DFT results

Compound  Symmetry  Functional  m*h,∥c [m₀]  Hole mass along the a-axis [m₀]
O6Si2V  #61  r2SCAN+U  11  16